First-principles data

NbW₂Al in #123 (P4/mmm-ordered, unlike-pair fraction 67%) was studied in HSE12s, where its density of states within about 0.4 eV of the Fermi level equals 0.552 states/eV per atom.

Within r2SCAN-L, NbMn₈Ru₃ in #156 is found to have a density of states within about 0.4 eV of the Fermi level of 1.143 states/eV per atom.